With ωB97X-D3(BJ), we obtain for the gas-phase ligand-exchange reaction CuI + AlH3 → CuH + AlH2I a ΔS of reaction at 1 bar and 298 K of 5.9 J/(mol K) and a zero-point energy correction to the reaction enthalpy of -2.2 kJ/mol.
With ωB97X-D3(BJ), we obtain for B(CH3)3 + HCl → BCl(CH3)2 + CH4 (gas-phase protonolysis) a ΔS of reaction at 1 bar and 298 K of 1.5 J/(mol K) and a zero-point energy correction to the reaction enthalpy of 8.4 kJ/mol.
With ωB97X-D3(BJ), we obtain for the gas-phase protolysis MoH2Cp2 + HCOOH → MoH(HCOO)Cp2 + H2 a ΔS of reaction at 1 bar and 298 K of -49.6 J/(mol K) and a zero-point energy correction to the reaction enthalpy of -18.0 kJ/mol.
With ωB97X-D3(BJ), we obtain for InF3 + HCl → InClF2 + HF (gas-phase protonolysis) a ΔS of reaction at 1 bar and 298 K of 5.1 J/(mol K) and a zero-point energy correction to the reaction enthalpy of 5.0 kJ/mol.
With ωB97X-D3(BJ), we obtain for the gas-phase ligand-exchange reaction WOF4 + Si2H6 → WH(O)F3 + SiH3SiH2F a ΔS of reaction at 1 bar and 298 K of 32.0 J/(mol K) and a zero-point energy correction to the reaction enthalpy of 2.2 kJ/mol.
Calculations on the gas-phase reaction C6H5NH2 + Si(OCH3)(OSiH3)3 → Si(OH)(OSiH3)3 + C6H5NHCH3 (second reactant: a molecular model of a methoxy group; surface modeled: silica) with ωB97X-D3(BJ) yield a ΔS of reaction at 1 bar and 298 K of 2.2 J/(mol K) and a zero-point energy correction to the reaction enthalpy of -0.8 kJ/mol.
Calculations on the gas-phase reaction Mo(CO)5 + Si(OH)(CH3)(OSiH3)2 → MoH(OSi(CH3)(OSiH3)2)(CO)5 (second reactant: a molecular model of a silanol beside a methyl; surface modeled: a low-k organosilicate) with ωB97X-D3(BJ) (remark: the product's new H bridges the metal and a ligand's carbon) yield a ΔS of reaction at 1 bar and 298 K of -195.7 J/(mol K) and a zero-point energy correction to the reaction enthalpy of -3.1 kJ/mol.
With ωB97X-D3(BJ), we obtain for the bimolecular gas-phase abstraction step SiH3 + RuCl2(CO)3 → SiH3Cl + RuCl(CO)3 a ΔS of reaction at 1 bar and 298 K of 7.3 J/(mol K) and a zero-point energy correction to the reaction enthalpy of 6.6 kJ/mol.
With ωB97X-D3(BJ) (ωB97X-V for some structures), we obtain for the gas-phase oxidative addition MoCp(CO)(NO) + NH3 → MoH(NH2)Cp(CO)(NO) a ΔS of reaction at 1 bar and 298 K of -154.3 J/(mol K) and a zero-point energy correction to the reaction enthalpy of 1.4 kJ/mol.
With ωB97X-D3(BJ), we obtain for the gas-phase silylation InCp + SiH4 → In(SiH3) + CpH a ΔS of reaction at 1 bar and 298 K of 41.3 J/(mol K) and a zero-point energy correction to the reaction enthalpy of 3.9 kJ/mol.
Calculations on the gas-phase reaction MoO2Br2 + HOSiH2OSiH2OH → MoO2(OSiH2OSiH2OH)Br + HBr (second reactant: a molecular model of a pair of neighbouring silanols; surface modeled: silica) with ωB97X-D3(BJ) (remark: the new group bends back onto the metal, which a surface may not allow) yield a ΔS of reaction at 1 bar and 298 K of -49.1 J/(mol K) and a zero-point energy correction to the reaction enthalpy of -9.0 kJ/mol.
With ωB97X-D3(BJ), we obtain for the gas-phase insertion CuI + SiH2 → Cu(SiH2I) a ΔS of reaction at 1 bar and 298 K of -137.0 J/(mol K) and a zero-point energy correction to the reaction enthalpy of 15.1 kJ/mol.
Calculations on NbCl5 + SiHCl3 → Nb(SiCl3)Cl4 + HCl (silylation, gas phase) with ωB97X-D3(BJ) yield a ΔS of reaction at 1 bar and 298 K of -16.5 J/(mol K) and a zero-point energy correction to the reaction enthalpy of -6.0 kJ/mol.
Calculations on the gas-phase oxidative addition IrCl(CO)2 + Si2H6 → Ir(SiH3)2Cl(CO)2 with ωB97X-D3(BJ) yield a ΔS of reaction at 1 bar and 298 K of -178.2 J/(mol K) and a zero-point energy correction to the reaction enthalpy of 7.5 kJ/mol.
With ωB97X-D3(BJ), we obtain for the gas-phase ligand exchange Al(N(CH3)2)3 + Al(CH3)3 → Al(N(CH3)2)2(CH3) + Al(N(CH3)2)(CH3)2 a ΔS of reaction at 1 bar and 298 K of 17.9 J/(mol K) and a zero-point energy correction to the reaction enthalpy of 2.8 kJ/mol.
With ωB97X-D3(BJ), we obtain for the gas-phase ligand-exchange reaction RhCl(PF3)2 + AlH(CH3)2 → RhH(PF3)2 + Al(CH3)2Cl a ΔS of reaction at 1 bar and 298 K of 5.1 J/(mol K) and a zero-point energy correction to the reaction enthalpy of 1.8 kJ/mol.
With ωB97X-D3(BJ), we obtain for the insertion WCl5(g) + SiH2(g) → W(SiH2Cl)Cl4(g) (remark: the bond is only partly broken in the product) a ΔS of reaction at 1 bar and 298 K of -155.0 J/(mol K) and a zero-point energy correction to the reaction enthalpy of 18.0 kJ/mol.
With ωB97X-D3(BJ), we obtain for the gas-phase ligand-exchange reaction MoO2Br2 + BH3 → MoH(O)2Br + BH2Br a ΔS of reaction at 1 bar and 298 K of 24.7 J/(mol K) and a zero-point energy correction to the reaction enthalpy of 1.3 kJ/mol.
Calculations on the oxidative addition Ru(CH2CHCHCH2)(CO)2(g) + SiH4(g) → RuH(CH2CHCHCH2)(SiH3)(CO)2(g) with ωB97X-D3(BJ) (remark: the bond is only partly broken in the product) yield a ΔS of reaction at 1 bar and 298 K of -154.3 J/(mol K) and a zero-point energy correction to the reaction enthalpy of 9.5 kJ/mol.
Calculations on the gas-phase oxidative addition MoCp2 + HI → MoHCp2I with ωB97X-D3(BJ) yield a ΔS of reaction at 1 bar and 298 K of -173.3 J/(mol K) and a zero-point energy correction to the reaction enthalpy of 21.1 kJ/mol.
Calculations on the gas-phase abstraction Si(CH3)3(N(CH3)2) + H → Si(CH3)3(N(CH2)(CH3)) + H2 with ωB97X-D3(BJ) yield a ΔS of reaction at 1 bar and 298 K of 26.3 J/(mol K) and a zero-point energy correction to the reaction enthalpy of -9.5 kJ/mol.
With ωB97X-D3(BJ), we obtain for the gas-phase protolysis InCp + HCOOH → In(HCOO) + CpH a ΔS of reaction at 1 bar and 298 K of 13.3 J/(mol K) and a zero-point energy correction to the reaction enthalpy of -3.1 kJ/mol.
With ωB97X-D3(BJ), we obtain for the gas-phase reaction Hf(MeCp)2(CH3)2 + cyclo[CH2SiH2CH2SiH2] → Hf(CH2SiH2CH2SiH2CH3)(MeCp)2(CH3) (second reactant: a molecular model of a carbosilane ring of two Si; surface modeled: a low-k organosilicate) a ΔS of reaction at 1 bar and 298 K of -171.9 J/(mol K) and a zero-point energy correction to the reaction enthalpy of 8.8 kJ/mol.
Calculations on the oxidative addition Co(CO)3(g) + SiH2Cl2(g) → Co(SiH2Cl)Cl(CO)3(g) with ωB97X-D3(BJ) yield a ΔS of reaction at 1 bar and 298 K of -161.9 J/(mol K) and a zero-point energy correction to the reaction enthalpy of 4.1 kJ/mol.
With ωB97X-D3(BJ), we obtain for the gas-phase reaction Mo(cyclo[CH2CHCHCHCHCHCH])(CO)2 + C6H5OH → MoH(cyclo[CH2CHCHCHCHCHCH])(OC6H5)(CO)2 (second reactant: a molecular model of a phenolic hydroxyl; surface modeled: an oxidised carbon mask, or a resist) (remark: a species has a lower, rearranged form) a ΔS of reaction at 1 bar and 298 K of -190.6 J/(mol K) and a zero-point energy correction to the reaction enthalpy of -4.5 kJ/mol.
Calculations on the gas-phase oxidative addition Ru(PhEt) + CH3CH2I → Ru(C2H5)(PhEt)I (PhEt: ethylbenzene) with ωB97X-D3(BJ) (ωB97X-V for some structures) yield a ΔS of reaction at 1 bar and 298 K of -208.2 J/(mol K) and a zero-point energy correction to the reaction enthalpy of 8.3 kJ/mol.
With ωB97X-D3(BJ), we obtain for the insertion GeCl4(g) + SiCl2(g) → GeCl3SiCl3(g) a ΔS of reaction at 1 bar and 298 K of -163.2 J/(mol K) and a zero-point energy correction to the reaction enthalpy of 6.0 kJ/mol.
With ωB97X-D3(BJ), we obtain for MoOCl4 + H2O2 → MoO(OOH)Cl3 + HCl (gas-phase protonolysis) a ΔS of reaction at 1 bar and 298 K of -22.1 J/(mol K) and a zero-point energy correction to the reaction enthalpy of -6.2 kJ/mol.
Calculations on the gas-phase ligand exchange AlH(CH3)2 + SiH2Cl2 → AlH(CH3)Cl + SiH2ClCH3 with ωB97X-D3(BJ) yield a ΔS of reaction at 1 bar and 298 K of 1.3 J/(mol K) and a zero-point energy correction to the reaction enthalpy of 4.0 kJ/mol.
With ωB97X-D3(BJ), we obtain for the gas-phase oxidative addition Rh(MeCp) + Si2H6 → Rh(MeCp)(SiH3)2 a ΔS of reaction at 1 bar and 298 K of -178.4 J/(mol K) and a zero-point energy correction to the reaction enthalpy of 8.9 kJ/mol.
With ωB97X-D3(BJ), we obtain for the gas-phase insertion TaI5 + SiH2 → Ta(SiH2I)I4 (remark: the bond is only partly broken in the product) a ΔS of reaction at 1 bar and 298 K of -161.2 J/(mol K) and a zero-point energy correction to the reaction enthalpy of 17.0 kJ/mol.
Calculations on the gas-phase ligand-exchange reaction Ga(CH3)3 + SiH2I2 → Ga(CH3)2I + SiH2ICH3 with ωB97X-D3(BJ) yield a ΔS of reaction at 1 bar and 298 K of 4.2 J/(mol K) and a zero-point energy correction to the reaction enthalpy of 4.6 kJ/mol.